Simulation summary

Cu (Fm-3m, no. 225), substitutional-interstitial Ru-O pair (Ru on the Cu site), 3.09 Å pair in a 108-site cell, 3 host atoms common to both first shells, O–Cu coordination number 6 / DFT (r2SCAN) / minimum O-Cu distance 1.97 Å